1. alpha-quartz SiO2, defect pair of a vacancy on the oxygen sublattice and aluminum at the silicon position, charge 0, spin 1/2, about C1 symmetry, nucleus: O with 1 Si at 1.59 Å and 1 Al at 1.67 Å, 3.9 Å from the atom with the most spin: r²SCAN on HSE06 geometries (remark: this charge is never the stable one) C_Q(¹⁷O) -3.77 MHz, local spin population from Voronoi analysis 0.025 electrons
2. α-Al2O3, defect pair of a vacancy on the oxygen sublattice and nitrogen at the oxygen position, charge 0, spin 1/2, about C1 symmetry, nucleus: O with 4 Al at 1.88 to 2.00 Å, 1.94 Å from the atom with the most spin: r²SCAN on HSE06 geometries C_Q(¹⁷O) 2.86 MHz, local spin population from Voronoi analysis 0.031 electrons
3. ordered Hf0.5Zr0.5O2 (Pc, no. 7), interstitial nitrogen, polar orthorhombic phase, Hf and Zr in alternate (001) planes, charge -2, spin 1/2, about C1 symmetry, nucleus: O with 2 Zr at 2.03 to 2.61 Å and 2 Hf at 2.08 to 2.15 Å, 2.55 Å from the atom with the most spin: HSE06 (remark: this charge is never the stable one; the sign means little, as η is near 1) C_Q(¹⁷O) 0.47 MHz, asymmetry parameter of the electric-field-gradient (EFG) tensor 1
4. InGaZnO4 (P2/m, no. 10), platinum at the gallium position, Ga and Zn ordered in rows, charge +2, spin 1/2, about C1 symmetry, nucleus: O with 1 Pt at 1.91 Å, 1 Ga at 1.93 Å and 1 Zn at 2.13 Å, 1.91 Å from the atom with the most spin: r²SCAN on HSE06 geometries C_Q(¹⁷O) 9.56 MHz, local spin population from Voronoi analysis 0.126 electrons
5. monoclinic HfO2 (P21/c, no. 14), silicon at the hafnium position, charge -1, spin 1/2, about C1 symmetry, nucleus: O with 3 Hf at 2.05 to 2.15 Å, 2.74 Å from the atom with the most spin: r²SCAN on HSE06 geometries C_Q(¹⁷O) -0.94 MHz, local spin population from Voronoi analysis 0.035 electrons
6. hafnon (HfSiO4), defect pair of interstitial hydrogen and nitrogen at the oxygen position, charge -1, spin 1/2, about C1 symmetry, nucleus: O with 1 Si at 1.61 Å and 2 Hf at 2.21 Å, 2.21 Å from the atom with the most spin: r²SCAN on HSE06 geometries (remark: this charge is never the stable one) C_Q(¹⁷O) -2.40 MHz, local spin population from Voronoi analysis 0.032 electrons
7. MgO, oxygen divacancy, charge +1, spin 1/2, about D2h symmetry, nucleus: O with 6 Mg at 2.09 to 2.12 Å, 3.7 Å from the atom with the most spin, mean of 4 alike: r²SCAN on HSE06 geometries C_Q(¹⁷O) 0.16 MHz, local spin population from Voronoi analysis 0.001 electrons
8. monoclinic ZrO2 (P21/c), interstitial C, charge +1, spin 1/2, about C1 symmetry, nucleus: O with 3 Zr at 2.02 to 2.13 Å, 2.56 Å from the atom with the most spin: PBEsol on HSE06 geometries (remark: this charge is never the stable one; the sign means little, as η is near 1) C_Q(¹⁷O) -0.67 MHz